Calculated properties

r2SCAN meta-GGA gives trigonal Ca2Ag4In3 in P-3m1, #164 a plasma frequency of 5.04 eV, a rms Fermi velocity of 7.66 ×10⁵ m/s, a resistivity times mean free path of 15.7 ×10⁻¹⁶ Ω m², a lowest plasma frequency of 3.85 eV, a highest plasma frequency of 5.53 eV and a resistivity times mean free path along best axis of 13.2 ×10⁻¹⁶ Ω m². r2SCAN meta-GGA predicts that hexagonal ZrMnSi in P-62m, #189 has a plasma frequency of 2.12 eV, a rms Fermi velocity of 2.61 ×10⁵ m/s, a resistivity times mean free path of 32.6 ×10⁻¹⁶ Ω m², a lowest plasma frequency of 1.61 eV, a highest plasma frequency of 2.89 eV and a resistivity times mean free path along best axis of 19.2 ×10⁻¹⁶ Ω m².